Simulation summary

C14H10ClNO2 (P-1) | HSE06 | computed band gap 4.7 eV
trigonal HgI6PaSn (P-31c) | r²SCAN+rVV10 | magnetic moment 0.0 μB/atom
hexagonal Ni7Y2 | r2SCAN | closest Ni–Ni contact distance 2.41 Å | NN Y–Ni separation 2.80 Å
SmGdO2Se (P3m1) | r2SCAN | heat of formation -3.4 eV/atom